r2SCAN+rVV10 gives hexagonal ArXe35(10-11) surface (space group P-6m2) a surface energy of 0.07 J m-2.
DFT-r2SCAN gives tetragonal germanium disulfide(112) surface (space group I4_1/acd) a surface energy of 0.39 J m-2.
DFT-r2SCAN gives monoclinic lanthanum tantalate(100) surface (space group P2_1/c) a surface energy of 0.85 J m-2.
DFT-r2SCAN gives the (11-20) surface of Zr2VAl3 (space group R-3m) a surface energy of 1.97 J m-2.
DFT-r2SCAN gives hexagonal Zr5N6(11-22) surface (space group P6_3/mmc) a surface energy of 2.05 J m-2.
r2SCAN+U predicts that tetragonal BaLa2MnO5(111) surface (space group I4/mcm) has a surface energy of 0.93 J m-2.
r2SCAN+rVV10 gives monoclinic CsGaTe2(010) surface (space group C2/c) a surface energy of 0.16 J m-2.
r2SCAN+rVV10 gives monoclinic Nb2WO8(110) surface (space group P2_1/m) a surface energy of 0.88 J m-2.
DFT-r2SCAN predicts that the (41-50) surface of KBa3CaB3N6 (space group R-3m) (remark: may be polar) has a surface energy of 0.87 J m-2.
DFT-r2SCAN gives monoclinic B23C18N23(010) surface (space group Cm) a surface energy of 3.74 J m-2.
r2SCAN+rVV10 gives orthorhombic CaIr2B2(101) surface (space group Fddd) a surface energy of 2.05 J m-2.
DFT-r2SCAN predicts that tetragonal Li2PtAl2(001) surface (space group I4/mmm) has a surface energy of 0.48 J m-2.
DFT-r2SCAN predicts that monoclinic tricalcium phosphate(10-1) surface (space group P2_1/c) has a surface energy of 0.75 J m-2.
r2SCAN+rVV10 predicts that orthorhombic CaTbAlTe4(111) surface (space group Pnma) has a surface energy of 0.59 J m-2.
r2SCAN+rVV10 predicts that cubic boron arsenide(331) surface (space group F-43m) (remark: may be polar) has a surface energy of 2.11 J m-2.
DFT-r2SCAN predicts that monoclinic ordered Mg0.2Cd0.8O(31-2) surface (space group C2/m) has a surface energy of 0.77 J m-2.
DFT-r2SCAN gives orthorhombic Li2NbO3(105) surface (space group Immm) a surface energy of 0.86 J m-2.
DFT-r2SCAN predicts that orthorhombic Y2Pd(010) surface (space group Pnma) has a surface energy of 1.10 J m-2.
DFT-r2SCAN gives cubic ordered V3Ge0.5Si0.5(100) surface (space group Pm-3) a surface energy of 2.36 J m-2.
DFT-r2SCAN gives tetragonal Li3CuGa4S8(110) surface (space group P-4) a surface energy of 0.57 J m-2.
DFT-r2SCAN predicts that cubic HgAl2S4(311) surface (space group Fd-3m) has a surface energy of 0.51 J m-2.
r2SCAN+rVV10 gives hexagonal Ba3HfSnSe4S3(20-21) surface (space group P6_3) a surface energy of 0.60 J m-2.
DFT-r2SCAN predicts that tetragonal MgBeSi2N4(112) surface (space group I-4) has a surface energy of 2.83 J m-2.
DFT-r2SCAN predicts that a (021)-oriented surface of monoclinic Li12Nb4O15(O2) (space group Cm) has a surface energy of 0.61 J m-2.